First-principles data

LAK on r2SCAN geometries run on amorphous InGaZnO4 (cooled at 270 K/ps), O atom (bonded to 2 Ga and 1 Zn at 1.83 to 1.97 Å), defect-free, quenched sample 4 (remark: such values missed their lab check; a learned potential made the glass) finished: nuclear quadrupole coupling constant C_Q of ¹⁷O = 5.60 MHz